Computed values

With LAK, we obtain for LaCuPdIn (R3m) (remark: doubtful: it includes the strain energy of another functional's geometry) an energy of formation of -0.51 eV/atom.
Calculations on Ca2Pd3In (#166) with HSE06 yield an energy of formation of -0.84 eV/atom.
With r²SCAN+SOC, we obtain for Cd2HgMgS4 (Pmm2) an energy of formation of -0.89 eV/atom.
With r2SCAN, we obtain for ZrSiCSn (#156) an energy of formation of 0.45 eV/atom.
Calculations on Sc3InO (Pm-3m) with PBEsol yield an energy of formation of -1.59 eV/atom.
With SevenNet-0 (machine-learned potential), we obtain for ZrPd2P2 (P-3m1) an energy of formation of -0.92 eV/atom.
Calculations on TaNb (Fd-3m) with BEEF-vdW yield an energy of formation of 0.00 eV/atom.
With SevenNet-l3i5 (machine-learned potential), we obtain for Cd5SSe3Te (R3m) an energy of formation of -0.59 eV/atom.
Calculations on Al2Ga2PAsSb2 (#38) with r²SCAN+D4 yield an energy of formation of -0.34 eV/atom.
Calculations on BaSe2S (#113) with HSE06 yield an energy of formation of -1.14 eV/atom.
With r2SCAN, we obtain for Ti6ZnSn (#200) an energy of formation of -0.21 eV/atom.
Calculations on Nb3WO8 (#160) with rVV10 yield an energy of formation of -2.28 eV/atom.
Calculations on Ti3C2V (#194) with HSE06 yield an energy of formation of -0.61 eV/atom.
Calculations on ZnAl6SiN8 (#111) with PBEsol yield an energy of formation of -1.27 eV/atom.
Calculations on Cu2ZnSiS2Te2 (#5) with PBEsol+D3(BJ) yield an energy of formation of -0.33 eV/atom.
With r2SCAN, we obtain for Sc2CoNi5B4 (#65) an energy of formation of -0.52 eV/atom.